First-principles data

formula & space group & theory & density of states within about 0.4 eV of the Fermi energy [states/eV per atom] & G_VRH [GPa] & Hill Young's modulus E_H [GPa] & ω_max(Γ) of the simulation cell [cm^-1] & mixing energy relative to RuGe and RuAl in the Pm-3m structure [meV per atom] & VRH Poisson's ratio \\
\hline
cubic Ru4Al3Ge & Im-3m & PBE & 0.602 & 106.9 & 274.4 & 340.2 & -34.18 & 0.284 \\